Formula, Space group, System, Method, Remark, Result, experimental value
tetragonal Bi4Sc5Se, I4/mmm, "(110) facet, 11.7 Å thick", HISS, doubtful: it includes the strain energy of another functional's geometry, surface formation energy 0.42 J/m2, -
tetragonal Ni2ScP2, I4/mmm, -, DFT (PBEsol), -, elastic constant C33 309.2 GPa; elastic constant C44 98.14 GPa; νH 0.292; isotropic aggregate VP 7.002 km s⁻¹; polycrystalline transverse sound velocity 3.797 km s⁻¹; Debye temperature from elastic constants 540.5 K, -
η-UO3, -, "(100) facet, 7.8 Å thick", HISS, doubtful: it includes the strain energy of another functional's geometry, surface formation energy 0.62 J/m2, -
monoclinic Cu2SiS3, Cc, -, r2SCAN meta-GGA, -, cell parameter a 6.308 angstrom; lattice constant b 11.10 angstrom; cell parameter along the c axis 6.289 angstrom, "a = 5.29, c = 10.156 Å (low-temperature form, 298 K, on the paper's own axes)"
monoclinic In2SeS4, C2/m, -, SevenNet-l3i5+D3(BJ) (machine-learned potential), -, heat of formation -0.38 eV atom⁻¹, -
orthorhombic PbSnGe4Si10, Amm2, -, SevenNet-0 (machine-learned potential), -, incompressibility 70 GPa, -
orthorhombic ZnMg2S2Se, Cmc2_1, "(110) facet, 18.0 Å thick", r2SCAN+D3(BJ)-ATM+SOC, -, electron affinity (EA) 3.19 eV, -
orthorhombic ZnHgSeTe, Pmn2_1, "(010) facet, 8.7 Å thick", r2SCAN+SOC, -, "computed direct gap Eg,dir 1.329 eV", -
monoclinic ZrHfAs2S2, C2, "Ge_As defect, 1 out of 10", HISS, -, electronic DOS in a window of about ±0.4 eV centered on the Fermi energy 0.128 states/eV per atom, -
trigonal YBaP2O8, P-3m1, "N_O defect (1-fold site), 1 out of 24", DFT-LDA, -, electronic DOS in a window of about ±0.4 eV centered on the Fermi energy 0.588 states/eV per atom, -
tetragonal Zn5AgAu8, I-4, -, DFT (PBEsol), -, electronic DOS in a window of about ±0.4 eV centered on the Fermi energy 0.281 states/eV per atom, -
MnAsSe, -, "(001) film, slab thickness of about 8 Å, indexed in the ordered cell, As atoms nearest the surface replaced with P", DFT (PBEsol), -, magnetic moment per atom 0.33 μ_B/atom, -
cubic Zn2NiRh, Fm-3m, "(110) facet, 8.2 Å thick", r2SCAN+rVV10, -, work function φ 4.78 eV, -
Mg3Ir2RhSn3, P-62m, "neutral Ir vacancy, 27-atom cell, from the pure elements", DFT (PBEsol), -, ΔEf 1.25 eV, -
perovskite LuGaO3, Pnma, "(100) surface, 11.0 Å film", TM, -, electron affinity (EA) 3.67 eV, -
rhombohedral SnPd4Y2, R-3m, "(10-11) facet, 11.6 Å thick", WC, -, work function φ 3.10 eV, -
CaCuAl, I4/mmm, "(100) surface, 6.5 Å film", optB86b-vdW, doubtful, work function φ 3.44 eV, -
monoclinic ZnRuSr2O6, C2/m, "Na_Sr defect, 1 out of 8", DFT (PBEsol), -, highest spin moment of any atom 0.914 μ_B, -
trigonal Cs2Sb2Al2O7, P-3m1, "Ba_Cs defect, 1 out of 6", DFT (PBEsol), "doubtful: the moment doesn't fit the electron count, so bands are partly filled on this k-mesh", total spin moment per cell 0.554 μ_B; highest spin moment of any atom 0.009 μ_B, -
monoclinic AlKS2, C2/c, "(001) facet, 7.6 Å thick", HSE06 hybrid DFT, -, mean nearest-neighbor separation 2.434 angstrom; distance between the top and bottom atomic planes of the slab 6.372 angstrom; min. internuclear distance 2.089 angstrom, -
hexagonal CoTi3Zr3Se2, P-62m, -, MACE-MPA-0 (machine-learned potential), -, mean atomic volume 17.3 Å3/atom, -
KRuTeO6, P312, "(11-20) surface, 7.8 Å film", r2SCAN meta-GGA, not the ground state, highest spin moment of any atom 1.700 μ_B, -
monoclinic CuAl, P2_1/m, "(010) facet, 8.0 Å thick", HSE06 hybrid DFT, -, electronic DOS in a window of about ±0.2 eV centered on the Fermi energy 0.264 states/eV per atom, -
SnGe7SeTe7, P1, -, PBEsol0, -, computed largest gap near EF 0.863 eV; computed energy gap between occupied and unoccupied states 0.863 eV, -
MgLa2Pd2, P4/mbm, "neutral O interstitial, 30-atom cell", r2SCAN meta-GGA, -, electronic DOS in a window of about ±0.4 eV centered on the Fermi energy 0.646 states/eV per atom, -
monoclinic SnPb6SSe6, Cm, "Va_Pb (q = 0) defect (site 4 of 6), 42-atom supercell, elemental reference states", DFT (PBEsol), -, ΔEf 1.77 eV, -
monoclinic Al2Ga2Ag3CuTe8, C2, -, HSE06 hybrid DFT, -, crystallographic density Dx 5.565 g/cc; mean nearest-neighbor separation 2.653 angstrom; cell parameter a 8.620 angstrom; lattice constant b 12.86 angstrom; cell parameter along the c axis 8.622 angstrom; cell angle beta (conventional cell) 90.00 °, -
orthorhombic In3Ca2, Fdd2, "(100) facet, 10.8 Å thick", HSE06 hybrid DFT, -, work function φ 3.36 eV, -
orthorhombic Sc5PBi2As2, Imm2, -, GAM, doubtful: it includes the strain energy of another functional's geometry, mixing energy relative to Sc5PBi4 and Sc5PAs4 in the Immm structure 55.04 meV/atom, -
L21 AlCo2Mn, -, "Ru_Co defect, 1 out of 16", N12, doubtful: it includes the strain energy of another functional's geometry, substitutional energy 0.39 eV, -
rhombohedral Cu5Ni2Co, R3m, "(11-20) facet, 3.7 Å thick", DFT (PBEsol), -, magnetic moment per atom 0.39 μ_B/atom, -
monoclinic PdFe5, P2/m, -, HSE12s, -, magnetic moment per atom 2.77 μ_B/atom, -